{"formula": "YAgSe2(001) surface", "sg": "P-421m, tetragonal", "case": "thickness t = 4.3 Å", "xc": "r²SCAN", "electron affinity [eV]": 3.4}
{"formula": "Ga2GeS(110) surface", "sg": "I-42d, tetragonal", "case": "thickness t = 11.9 Å", "xc": "GGA-PBEsol", "electron affinity [eV]": 4.1}
{"formula": "Pb5STe4(110) surface", "sg": "C2/m, monoclinic", "case": "thickness t = 8.5 Å", "xc": "LDA", "electron affinity [eV]": 4.0}
{"formula": "Ba3Zn2P4(010) surface", "sg": "C2/m, monoclinic", "case": "thickness t = 6.5 Å", "xc": "GGA-PBEsol", "remark": "doubtful: the cells may differ in a second way, such as a distortion that only some of them made, so their differences needn't come from the stated change", "electron affinity [eV]": 2.8}